| Crystal | Symmetry | System | Method | Remark | Magnetic moment per atom [μB/atom] | experiment |
|---|---|---|---|---|---|---|
| UPtGa | P-62m | - | SOGGA | - | 0.66 | saturation moment per atom 0.4 μB (Fe2P type, polycrystal, 4.2 K, spontaneous moment) |
| CaFe2Si2 | Fmmm, No. 69 | - | PBEsol+U+SOC | - | 0.27 | - |
| NbRh | - | (101)-oriented slab, thickness ≈ 11 Å, V substituted for the outermost Nb | N12 | - | 0.21 | - |
| BaCoF6 | R-3m | (11-20) surface, 3.6 Å film | r²SCAN+rVV10 | - | 0.62 | - |
| RuRh3Co2 | P3m1, No. 156 | - | DFT (r2SCAN) | - | 0.57 | - |
| FeCu8 | I4/mmm, No. 139 | - | EV93 | not the ground state | 0.32 | - |
| FeZn2 | I4_1/amd, No. 141 | (001) facet, 16.3 Å slab | hybrid DFT (HSE06) | - | 0.91 | - |
| CoAg2Al2 | R3m, No. 160 | - | hybrid DFT (HSE06) | - | 0.38 | - |
| Fe4Ni | - | (10-11)-oriented slab, slab thickness ca. 8 Å, Miller indices {733} referred to the underlying cubic lattice | DFT (r2SCAN) | - | 2.42 | - |
| NaTiAlTaO6 | R3, No. 146 | - | PBEsol+SOC | - | 0.10 | - |
| Ru3Co5 | Pmm2, No. 25 | - | DFT-PBEsol | - | 0.78 | - |
| Ru7Co | P-6m2 | - | N12 | - | 0.14 | - |
| K2NiO2 | I4/mmm, No. 139 | (110) facet, 8.3 Å slab | LDA+U | - | 0.40 | - |
| HfRuFeGa | F-43m, No. 216 | (110) facet, 8.6 Å slab | hybrid DFT (HSE06) | doubtful: the cells may be in different spin or electronic states, so their differences needn't come from the stated change | 0.50 | - |
| CrGa2Sb2 | Ibam, No. 72 | - | TASK | - | 0.59 | - |
| UIrSn | P-62m, No. 189 | - | DFT (r2SCAN) | - | 0.73 | - |
| HfTaMn2 | P4/mmm, No. 123 | (110) facet, 4.3 Å slab | DFT (r2SCAN) | - | 0.92 | - |
| Ti3IrCo2 | P-3m1, No. 164 | (10-10) facet, 11.0 Å slab | BEEF-vdW | - | 0.13 | - |
| Fe3Co2Ni5 | P2/m, No. 10 | - | DFT-PBEsol | - | 1.45 | - |
| BaEr2NiO5 | Immm, No. 71 | - | HISS | - | 0.89 | - |
| CoCu8 | I4/mmm, No. 139 | (001) facet, 5.3 Å slab | DFT (r2SCAN) | - | 0.19 | - |
| Mn2Zn5 | C2/c, No. 15 | (110) facet, 8.6 Å slab | DFT-PBEsol | not the ground state | 0.87 | - |
| Pt5Ni4 | C2/m | (001) surface, 15.1 Å film | DFT-PBEsol | - | 0.43 | - |
| TiMn2O6 | P-31m | - | EV93 | not the ground state | 0.67 | - |
| MnCu2Zn6 | C2/m, No. 12 | (001) facet, 11.3 Å slab | DFT-PBEsol | not the ground state | 0.33 | - |
| YMn2PN | Cmcm, No. 63 | (100) facet, 7.1 Å slab | hybrid DFT (HSE06) | - | 1.56 | - |
| BaWFeP2 | I-4m2, No. 119 | (100) facet, 5.8 Å slab | DFT-PBEsol | - | 0.33 | - |
| Mn2Co2SiGe | Pmn21 | - | DFT (r2SCAN) | - | 1.33 | - |
| PbFe2SnO6 | Pmn21 | (010) surface, 11.0 Å film | DFT (r2SCAN) | not the ground state | 0.99 | - |
| TaNbCrRu | - | (110)-oriented slab, thickness ≈ 11 Å, V substituted for the outermost Cr | DFT-PBEsol | - | 0.13 | - |
| Sr2PbO4-type manganese orthogermanate | - | (010) facet, 9.3 Å slab | DFT-PBEsol | not the ground state | 1.41 | - |
| Co4CuGa5 | P4/mmm, No. 123 | - | DFT (r2SCAN) | - | 0.20 | - |